First-principles data

crystal  symmetry  case  theory  remark  formation enthalpy [eV]
LiZnBO3  P-1  neutral O vacancy (site 5 of 6), 48-atom cell, from the pure elements  GGA-PBEsol  -  5.33
CaYSe₂F  P4/nmm  neutral vacancy on the Se sublattice (next to 1 Y), pure-element reservoirs, 30-atom supercell  r2SCAN+D3(BJ)-ATM  -  2.96
manganese(II) fluorosulfate  P3̄  neutral Mn antisite on the S site, pure-element reservoirs, 33-atom supercell  optB88-vdW  doubtful: it includes the strain energy of another functional's geometry  -0.10
YAuO₂  R3̄m  neutral vacancy on the Au sublattice, pure-element reservoirs, 28-atom supercell  r2SCAN+rVV10  -  1.61
RuFeIr₄  Pmmm  neutral vacancy on the Ir sublattice (next to 1 Fe, 7 Ir and 4 Ru), pure-element reservoirs, 36-atom supercell  GGA-PBEsol  -  2.53
In₃Ga₅N₈  Pm  neutral vacancy on the In sublattice (site 2 of 3), pure-element reservoirs, 32-atom supercell  r2SCAN+D3(BJ)-ATM  doubtful: it includes the strain energy of another functional's geometry  6.08
CuInAl₄O₈  F4̄3m  neutral interstitial F, pure-element reservoirs, 28-atom supercell  GGA-PBEsol  -  -0.47
Ag4Cu  I4/mmm  neutral Ag vacancy (next to 8 Ag and 4 Cu), 25-atom cell, Cu-rich  BEEF-vdW  -  0.94
Sr₂YRh₄Sb₃  P4̄m2  neutral Sr self-interstitial, pure-element reservoirs, 30-atom supercell  MS-PBEl  doubtful: it includes the strain energy of another functional's geometry  3.69
Ba₂Mg₄Sn₃Bi  P4̄m2  neutral Bi antisite on the Ba site, pure-element reservoirs, 30-atom supercell  HSE  doubtful: it includes the strain energy of another functional's geometry  3.23
HfSn2S3Se3  -  neutral Sn-on-Se antisite (next to 2 Hf and 1 Sn) in a sheet, 27-atom cell, from the pure elements  GGA-PBEsol  doubtful  1.46
PdNb2S6  C2/m  neutral Nb vacancy, 27-atom cell, from the pure elements  LDA  doubtful: it includes the strain energy of another functional's geometry  6.35
La2Pd5Zn2  P4/mmm  neutral Zn vacancy, 36-atom cell, from the pure elements  HSE  doubtful: it includes the strain energy of another functional's geometry  1.05
Ga₆AlAsSb₆  R3m  neutral Al antisite on the Sb site (site 5 of 6), pure-element reservoirs, 42-atom supercell  GAM  doubtful: it includes the strain energy of another functional's geometry  2.51
Hf₇C₃  R3̄m  neutral vacancy on the Hf sublattice (site 2 of 4), Hf-rich case, periodic cell with 30 atoms  HSE  doubtful: it includes the strain energy of another functional's geometry  8.22
Y₃CuAl₃Ge₂  P31m  neutral vacancy on the Al sublattice, pure-element reservoirs, 27-atom supercell  LDA  doubtful: it includes the strain energy of another functional's geometry  1.79
Pd₃Au  I4/mmm  neutral Au antisite on the Pd site (site 2 of 2), Au-rich case, periodic cell with 32 atoms  r²SCAN  -  -0.23
AgCo₂GaF₈  Cmmm  neutral vacancy on the Co sublattice, pure-element reservoirs, 24-atom supercell  r²SCAN  not the ground state  3.02
Ca₃Cu₄Si₂  C2/m  neutral vacancy on the Ca sublattice (13-fold site), pure-element reservoirs, 27-atom supercell  GGA-PBEsol  -  2.59
GeSi₆C₆Sn  Cm  neutral C antisite on the Si site (site 1 of 6), pure-element reservoirs, 28-atom supercell  GGA-PBEsol  doubtful: it relaxed to a cell whose proportions differ from the given one's by over 8%  4.51
MgZr₆N  P1̄  neutral vacancy on the Zr sublattice (14-fold site), pure-element reservoirs, 24-atom supercell  GGA-PBEsol  -  2.73
V₂Ru₃  I4/mmm  neutral vacancy on the Ru sublattice (4-fold site), V-rich case, periodic cell with 25 atoms  GGA-PBEsol  -  1.16
SrZn3Sb3  R-3  neutral Sr vacancy, 28-atom cell, from the pure elements  r²SCAN  -  3.89
Ba₃Ta₂O₇  I4/mmm  neutral interstitial C, pure-element reservoirs, 24-atom supercell  MACE-MPA-0 (machine-learned potential)  -  2.11